Simulation summary

At the DFT-LDA level, Ir3Pt (0001) in P63/mmc (t_film = 9.0 Å) (remark: doubtful) shows a DOS within ~0.2 eV of E_F of 1.632 states/eV per atom.
At the DFT (PBEsol) level, β-Ge3N4 in P63/m shows an a-axis length of 8.051 Å, a lattice constant c of 3.082 Å, a mass per unit volume of 5.258 g/cc, an average distance from each atom to its closest neighbor of 1.836 Å and a minimum nearest-neighbour distance of 1.833 Å. Experimentally, Ge3N4 (P63/m) has a = 8.032, c = 3.078 Å (β). Experimentally, Ge3N4 (rhombohedral, R-3) has a density of 5.25 g/cm³ (pycnometry).